Within DFT-r2SCAN, L10 TiAl(111) with one adsorbed H atom per cell (A = 111 Å² per surface cell) is found to have an average Ti–H bond length between deposited atoms and the substrate of 1.92 angstrom.